Calculated properties

Q: What does GFN1-xTB (tight binding) give for rock-salt titanium nitride (-2% biaxial strain in the (111) plane)?
A: The ΔE vs. the undeformed cell is 8.667 meV/atom and the half-trace of the in-plane stress tensor (compression negative) is -8.262 GPa.

Task: estimate the r²SCAN result for ordered KBa0.5Sr0.5I3 in No. 146 (-1.5% biaxial strain in the (0001) plane).
Answer: ΔE vs. the undeformed cell 1.104 meV/atom and half-trace of the in-plane stress tensor (compression negative) -0.233 GPa

Q: What does PET-MAD-S 1.6+D3(BJ) (machine-learned potential) give for ordered Sc0.25In0.5Al0.25N in No. 160 (+2% biaxial strain in the (0001) plane, other dimensions held)?
A: The ΔE vs. the undeformed cell is 14.37 meV/atom and the half-trace of the in-plane stress tensor (compression negative) is 9.951 GPa.

Task: estimate the PET-MAD-S 1.6+D3(BJ) (machine-learned potential) result for AsSeCl in No. 156 (+3% biaxial strain in the (0001) plane, other dimensions held).
Answer: ΔE vs. the undeformed cell 13.00 meV/atom and half-trace of the in-plane stress tensor (compression negative) 2.736 GPa

Task: estimate the PBEsol result for cubic strontium titanate in No. 221 (+3.38% shear strain between [110] and [001]).
Answer: ΔE vs. the undeformed cell 4.842 meV/atom and stress in shear 3.868 GPa

Q: What does MACE-MPA-0 (machine-learned potential) give for NbCo4Al in F-43m (+1.5% uniaxial strain along [001], other dimensions held)?
A: The ΔE vs. the undeformed cell is 2.257 meV/atom and the uniaxial stress (+ tensile, − compressive) is 3.858 GPa.

Q: What does r²SCAN give for ordered Cd0.25Hg0.25Zn0.5S in No. 8 (+1.5% uniaxial strain along [010])?
A: The ΔE vs. the undeformed cell is 1.000 meV/atom and the uniaxial stress (+ tensile, − compressive) is 0.948 GPa.

Task: estimate the LAK result for Ag in Fm-3m (-1.5% biaxial strain in the (111) plane) (remark: doubtful).
Answer: ΔE vs. the undeformed cell 3.985 meV/atom

Q: What does GFN1-xTB (tight binding) give for W3MoSe8 in P-6m2 (+2.4% biaxial strain in the (0001) plane, other dimensions held) (remark: doubtful: it relaxed to a cell whose proportions differ from the given one's by over 8%)?
A: The ΔE vs. the undeformed cell is 12.61 meV/atom and the half-trace of the in-plane stress tensor (compression negative) is 4.220 GPa.

Task: estimate the r²SCAN result for FeCu2Ga4 intermetallic in No. 139 (-3% biaxial strain in the (100) plane) (remark: doubtful).
Answer: ΔE vs. the undeformed cell 21.84 meV/atom

Task: estimate the r²SCAN result for Cd3PBrI2 in No. 6 (-1.5% uniaxial strain along [010]).
Answer: ΔE vs. the undeformed cell 0.872 meV/atom and uniaxial stress (+ tensile, − compressive) -0.532 GPa

Q: What does WC give for B20 CoSi in P213 (+3% uniaxial strain along [111], other dimensions held)?
A: The ΔE vs. the undeformed cell is 10.94 meV/atom and the uniaxial stress (+ tensile, − compressive) is 10.86 GPa.

Task: estimate the r2SCAN+D4 result for cristobalite-type PNO in No. 24 (-0.8% uniaxial strain along [100]).
Answer: ΔE vs. the undeformed cell 0.247 meV/atom and uniaxial stress (+ tensile, − compressive) -0.822 GPa

Q: What does PET-OMAD-S (machine-learned potential) give for the yttrium lutetium zirconium phosphide YLu3Zr2P6 in No. 38 (+1.5% biaxial strain in the (010) plane)?
A: The ΔE vs. the undeformed cell is 6.574 meV/atom and the half-trace of the in-plane stress tensor (compression negative) is 3.479 GPa.

Task: estimate the TPSS result for zirconium germanate (ZrGeO4) in No. 65 (-2.25% biaxial strain in the (010) plane, other dimensions held).
Answer: ΔE vs. the undeformed cell 25.99 meV/atom and half-trace of the in-plane stress tensor (compression negative) -16.65 GPa

Task: estimate the MACE-MPA-0 (machine-learned potential) result for Sr4SnTe5 in I4/mmm (-0.75% uniaxial strain along [001]).
Answer: ΔE vs. the undeformed cell 0.554 meV/atom and uniaxial stress (+ tensile, − compressive) -0.647 GPa

Q: What does PET-OMAD-S (machine-learned potential) give for the sodium copper carbide NaCuC2 in No. 123 (+2% biaxial strain in the (110) plane, other dimensions held)?
A: The ΔE vs. the undeformed cell is 10.18 meV/atom and the half-trace of the in-plane stress tensor (compression negative) is 4.538 GPa.

Q: What does r²SCAN give for Li2LaAlO4 in I-42m (+2.4% biaxial strain in the (110) plane)?
A: The ΔE vs. the undeformed cell is 6.783 meV/atom and the half-trace of the in-plane stress tensor (compression negative) is 3.841 GPa.

Q: What does PET-MAD-S 1.6 (machine-learned potential) give for TiPtSi in F-43m (-0.5% biaxial strain in the (001) plane)?
A: The ΔE vs. the undeformed cell is 0.678 meV/atom and the half-trace of the in-plane stress tensor (compression negative) is -1.213 GPa.

Q: What does r2SCAN+SOC give for InAsS in No. 11 (+2.4% uniaxial strain along [100])?
A: The ΔE vs. the undeformed cell is -0.086 meV/atom and the uniaxial stress (+ tensile, − compressive) is 0.138 GPa.

Task: estimate the r2SCAN+D4 result for β-Si3N4 in P63/m (+1.12% shear strain between [0001] and [11-20]).
Answer: ΔE vs. the undeformed cell 0.451 meV/atom and stress in shear 1.223 GPa

Task: estimate the PBEsol result for YPb2SbO6 in No. 12 (+1.5% shear strain between [001] and [010]).
Answer: ΔE vs. the undeformed cell 0.643 meV/atom and stress in shear 0.968 GPa

Q: What does SevenNet-l3i5 (machine-learned potential) give for sodium zinc arsenate (NaZnAsO4) in No. 82 (+2% uniaxial strain along [100])?
A: The ΔE vs. the undeformed cell is 0.694 meV/atom and the uniaxial stress (+ tensile, − compressive) is 0.739 GPa.

Task: estimate the MS-PBEl result for Ca2SSe in R-3m (+0.75% uniaxial strain along [0001]).
Answer: ΔE vs. the undeformed cell 0.367 meV/atom and uniaxial stress (+ tensile, − compressive) 0.594 GPa

Task: estimate the Buckingham (force field) result for anatase titanium dioxide (+0.75% uniaxial strain along [100]).
Answer: ΔE vs. the undeformed cell 0.777 meV/atom and uniaxial stress (+ tensile, − compressive) 2.884 GPa

Task: estimate the r²SCAN result for B2PAs in No. 115 (-2.4% uniaxial strain along [100]).
Answer: ΔE vs. the undeformed cell 8.750 meV/atom and uniaxial stress (+ tensile, − compressive) -9.309 GPa

Q: What does PBEsol give for zinc-blende aluminum arsenide in No. 216 (-1% biaxial strain in the (111) plane)?
A: The ΔE vs. the undeformed cell is 2.345 meV/atom and the half-trace of the in-plane stress tensor (compression negative) is -1.633 GPa.

Task: estimate the r²SCAN result for SrPbTeO6 in No. 149 (+1.5% shear strain between [0001] and [11-20]).
Answer: ΔE vs. the undeformed cell 0.402 meV/atom and stress in shear 0.558 GPa

Q: What does PBEsol+D3(BJ) give for cubic cadmium telluride (+4.5% uniaxial strain along [110])?
A: The ΔE vs. the undeformed cell is 7.555 meV/atom and the uniaxial stress (+ tensile, − compressive) is 1.637 GPa.

Task: estimate the CHGNet 0.3.0 (machine-learned potential) result for the vanadium molybdenum oxide V2MoO8 in No. 35 (+1% uniaxial strain along [001]).
Answer: ΔE vs. the undeformed cell 0.236 meV/atom and uniaxial stress (+ tensile, − compressive) 0.411 GPa

Q: What does PET-OMAD-S (machine-learned potential) give for ZnAlAsSe in No. 160 (-1% biaxial strain in the (0001) plane)?
A: The ΔE vs. the undeformed cell is 2.004 meV/atom and the half-trace of the in-plane stress tensor (compression negative) is -1.431 GPa.

Task: estimate the r²SCAN result for BaSiO3 in R-3m (+2.4% biaxial strain in the (11-20) plane, other dimensions held).
Answer: ΔE vs. the undeformed cell 15.54 meV/atom and half-trace of the in-plane stress tensor (compression negative) 8.227 GPa